{"compound": "Ta2NbVO10", "space_group": "Amm2", "method": "DFT-LDA", "theoretical band gap [eV]": 1.83}
{"compound": "FeNiTe2", "space_group": "P-3m1, trigonal", "system": "under biaxial strain of -4.5% in the (10-10) plane, other dimensions fixed", "method": "DFT-LDA", "theoretical band gap [eV]": 0.00}
{"compound": "InGa4AlAs6", "space_group": "P3m1, trigonal", "system": "uniaxial [0001] strain of -1.5%", "method": "DFT-LDA", "theoretical band gap [eV]": 0.20}
{"compound": "LiPSe2", "space_group": "Cc, monoclinic", "system": "lattice parameters set to LiAsSe2 values", "method": "r2SCAN meta-GGA", "theoretical band gap [eV]": 1.23}
{"compound": "zinc-blende aluminum phosphide", "space_group": "F-43m, cubic", "system": "+3.6% [110] uniaxial strain, lateral dimensions fixed", "method": "DFT (PBE)", "theoretical band gap [eV]": 1.46, "experiment": "unstrained AlP (F-43m): band gap 2.45 eV (300 K, indirect)"}
{"compound": "GeSi5", "space_group": "Cm", "system": "+2.4% biaxial strain in the (001) plane, other dimensions held", "method": "r2SCAN meta-GGA", "theoretical band gap [eV]": 0.66}
{"compound": "YMnBi2", "space_group": "I4/mmm", "system": "+1.5% biaxial strain in the (100) plane", "method": "DFT (PBE)", "theoretical band gap [eV]": 0.00}
{"compound": "NiHg4", "space_group": "Im-3m, cubic", "method": "DFT (PBEsol)", "theoretical band gap [eV]": 0.00}